hexagonal boron nitride, nitrogen-on-boron antisite defect, at the measured lattice, charge +1, spin 1/2, about D3h symmetry, nucleus: B with 3 N at 1.44 to 1.46 Å, 5.0 Å from the atom with the most spin, mean of 6 alike
functional: HSE06
quadrupole coupling eQVzz/h of ¹¹B: 3.69 MHz
field-gradient asymmetry η: 0.10
net spin on the atom (in its Voronoi cell): 0.000 electrons